monoclinic K₂TiCl₆ in P2₁/c, monoclinic (temperature: 300) was studied in Boltzmann equation in PET-MAD, on a structure that the potential relaxed and DFT didn't, where its MLIP-BTE average phonon linewidth normalized by frequency at 300 K equals 17.10 %.
Within r²SCAN, rhombohedral MnNi₄Al₂Si(112̄0) surface in R3̄m, rhombohedral is found to have a γ_surf of 1.62 J/m2.
orthorhombic Ge₃SbO₈ in Immm, orthorhombic was studied in r²SCAN, where its formation energy from the elements equals -1.57 eV atom⁻¹.
Within r²SCAN, Sc3TiB8 in Fmmm is found to have a magnetic moment per atom of 0.00 Bohr magnetons per atom.